Simulation summary

Compound & Space group & Case & Functional & Average Fermi velocity [×10⁵ m/s] \\
\hline
D022-Ga3Ti & I4/mmm & r2SCAN structure & HSE06 & 8.20 \\
La2Li2Ge3 & Cmcm & r2SCAN structure, axes a < c < b & LAK & 4.39 \\
Zn7Ta6 & R-3m & r2SCAN structure & HSE06 & 4.21 \\
C54 TiGe2 & Fddd & r2SCAN structure, axes a < b < c & LAK & 7.54 \\